the reaction PtCl2(CO)2* + SiI3* → PtCl(CO)2* + SiClI3* on Si-terminated PtSi(011) (axes b < a < c) / r2SCAN+rVV10//rev-vdW-DF2 (remark: this method puts whole depositions too far uphill; a pose with a barely broken bond is lower; a bond is so stretched that an adsorbate may be little more than its pieces) / reaction energy for separately adsorbed reactants and products 0.37 eV
bare copper(111), reaction IMe → C5H7N2* + H* (by C-H scission; IMe = 1,3-dimethylimidazol-2-ylidene), surface cell area 0.88 nm² / r2SCAN+rVV10 / transition-state Bader charge of the reacting C atom 0.21 e / transition-state Bader charge of the reacting H atom -0.09 e
amorphous In-Ga-Zn oxide (In:Ga:Zn = 1:4:1), 12 In atoms, defect-free, quenched sample 1 / DFT-r2SCAN (remark: not checked against measurements; a learned potential made the glass) / SD over atoms of the In 1s chemical shift (initial state) 0.27 eV / minimum initial-state ΔBE(In 1s) referenced to the average BE -0.64 eV / highest initial-state In 1s binding energy minus the mean for the same atoms 0.33 eV
the gas-phase reaction Be(OMe)2 → BeH(OMe) + HCHO / ωB97M(2)//PBE0-D3(BJ) (remark: not checked against measurements) / reaction enthalpy at 298 K 212.4 kJ mol⁻¹
amorphous multicomponent oxide with In, Ga and Zn cations in a mole ratio of 1:3:2, In atom (bonded to 5 O; to 6 O without the defect; 3.96 Å from the defect) at an O vacancy (charge +2; the missing O was bonded to 1 In and 3 Ga; nearest metals Ga at 2.2 Å, In at 2.3 Å, Ga at 2.5 Å, Ga at 2.6 Å and Ga at 3.0 Å) / DFT-r2SCAN (remark: not checked against measurements; a learned potential made the glass; without the cell's charged background, about 0.2 eV higher per unit of positive charge; with the core hole its sign may differ) / In 1s binding energy shift in the initial-state approximation, relative to the In mean in the pristine film 0.45 eV / change in the atom's initial-state In 1s binding energy on introducing the defect 0.26 eV
reaction CoCp(CO)2* + H* → Co(CO)2* + CpH* on Co(0001) / r2SCAN+rVV10//rev-vdW-DF2 (remark: the same calculation in rev-vdW-DF2 missed its lab check; its magnetic state may differ from rev-vdW-DF2's; only an estimate, as no saddle converged) / activation energy relative to the separately adsorbed reactants 2.24 eV
polar o-phase HfO2 with Zr replacing 75% of the cations plane by plane, in adjacent cation planes normal to its b axis, no external stress, supercell composition Zr24Hf8O64 / DFT-PBEsol / εr^S (static, mean) 25.3 / clamped static relative permittivity along a (long axis) 22.0 / clamped static relative permittivity along b 27.8 / static dielectric tensor component ε33 at fixed strain, with 3 along the polar axis c 26.0
gas-phase oxidative addition Ru(CH3)Cp(CO) + SiH2Cl2 → Ru(SiH2Cl)(CH3)CpCl(CO) / ωB97X-D3(BJ) / Hirshfeld stockholder charge of the first reactant's ruthenium atom 0.32 e / r(Si-Cl) for the reacting bond of reactant 2 2.04 Å / MBO of the reacting Si–Cl bond in reactant 2 1.18 / Hirshfeld atomic charge q(Si) in the second reactant 0.35 e